compound	system	method	remark	nearest-neighbour distance from the molecule's N to surface Zr [angstrom]	net Bader charge of the adsorbed molecule [e]
hydroxylated monoclinic ZrO2(-111), with 4.5 bridging OH per nm²	pyridine adsorbed, 1.33 nm² cell	r2SCAN+rVV10	includes a rearrangement of the surface	2.48	0.06